First-principles data

According to PBEsol, trigonal In2Al4P5Sb (No. 156) has a formation energy of -0.4 eV atom⁻¹.
At the SevenNet-0 (machine-learned potential) level, Mg4PtCu3 (P4/mmm) shows an elastic stiffness constant C44 of 46.37 GPa, a ν_VRH of 0.390, a longitudinal wave speed cL in a polycrystal of 4.104 km/s, a polycrystalline shear wave velocity of 1.740 km/s and an elastic-constant Debye temperature TD of 233.8 K.
According to MACE-MPA-0 (machine-learned potential), tetragonal VMn2Ge (No. 123) (-1.2% isotropic strain within the (100) plane) has an energy relative to the unstrained structure of 3.412 meV/atom and a mean in-plane stress σ∥ (positive = tensile) of -3.847 GPa.
According to PBEsol, tetragonal NdPd2Sn2 (No. 139) (-3% uniaxial deformation along [100], cell otherwise fixed) has a highest spin magnetic moment among all atomic sites of 3.165 μB, an energy relative to the unstrained structure of 6.262 meV/atom and a uniaxial stress σ (positive in tension) of -3.165 GPa.
According to PET-OMat-S (machine-learned potential), rhombohedral Pt3S4 (No. 166) (at 1 GPa) has an average volume per atom of 18 Å³ per atom.
According to PET-OMat-S (machine-learned potential), tetragonal Pb4SnS3Se2 (No. 139) (at 1 GPa) has an average volume per atom of 27 Å³ per atom.
At the SCAN level, D023 MnPd3 (No. 139) (+2% isotropic strain within the (100) plane) shows a mean density of states in a window of roughly ±0.2 eV centred on EF of 0.665 states/eV per atom, a spin polarization near the Fermi level of -34.84 % and a highest spin magnetic moment among all atomic sites of 4.195 μB. When unstrained MnPd3 (tetragonal, I4/mmm) is measured, the ordered moment is 4.1 μB (for Mn, 77 K).
According to HSE06, monoclinic Ba2SrWO6 (No. 12) has a distance from oxygen to the closest atom in its first coordination shell of 1.925 Å and a longest O–neighbour distance in the first coordination sphere of 1.927 Å.
According to GW (G0W0 from HSE06), PbSn2Be2Te5 (I4mm) (remark: doubtful) has a calculated minimum direct band gap of 0.402 eV.
At the HSE06 level, CaLaZn (I4mm) shows a mean density of states in a window of roughly ±0.2 eV centred on EF of 0.717 states/eV per atom and a ⟨vF⟩ of 3.633 10⁵ m/s.
According to PBEsol, InCuTiCl6 (P312) (+0.75% biaxial strain in the (0001) plane) has a calculated band gap Eg of 0.2 eV.
At the r2SCAN level, cubic ScPtCuZn (No. 216) shows a ρ_calc of 10.03 g/cm^3, an average nearest-neighbor distance of 2.707 Å, a lattice constant a of 6.253 Å and an average nearest-neighbor distance at the 8-coordinate Zn site of 2.707 Å.
According to mBEEF, trigonal La3In2Ga (No. 164) ((11-20)-plane biaxial strain: +1.6%, cell clamped out of plane) has a mean density of states in a window of roughly ±0.2 eV centred on EF of 0.566 states/eV per atom.
At the r2SCAN+D3(BJ) level, monoclinic MoSSe (No. 6) shows a hole effective mass mh* harmonically averaged over directions of 0.818 m_0.
According to MACE-MPA-0 (machine-learned potential), trigonal ordered Ga1.5Al1.5N2P (No. 156) has a formation energy of -0.7 eV atom⁻¹.
At the vdW-DF-C09 level, tetragonal ordered Mg0.4Hg0.4Zn0.2Te (No. 119) (+2% isotropic strain within the (001) plane) shows a hole effective mass mh* harmonically averaged over directions of 0.204 m_0.
At the PET-OMAD-S (machine-learned potential) level, cubic CuSnSb (No. 216) shows a formation energy of 0.0 eV atom⁻¹.
At the mBEEF level, monoclinic CoIrGe2 (No. 4) (-0.8% strain applied along the [001] axis) shows a mean density of states in a window of roughly ±0.2 eV centred on EF of 0.326 states/eV per atom.
At the SCAN level, rhombohedral TaZr3SnO10 (No. 160) (remark: doubtful: it includes the strain energy of another functional's geometry) shows a formation energy of -3.2 eV atom⁻¹.
According to PBEsol, sulvanite-type copper tantalum sulfide (No. 215) has a formation energy of -0.6 eV atom⁻¹.
At the LDA level, monoclinic BaSb3 (No. 14) (remark: doubtful: the gap is so narrow that the bands may be inverted) shows an electron effective mass m* of 0.27 m_0.
At the r2SCAN+rVV10 level, orthorhombic CdSnO2 (No. 31) shows a calculated minimum direct band gap of 1.021 eV.
According to HSE06, tetragonal Ba2AlAgO4 (No. 123) has an incompressibility of 102 GPa.
At the optPBE-vdW level, trigonal Ta3Co3Cu4 (No. 156) shows a mean density of states in a window of roughly ±0.2 eV centred on EF of 0.937 states/eV per atom, a spin polarization near the Fermi level of -38.68 % and a highest spin magnetic moment among all atomic sites of 1.648 μB.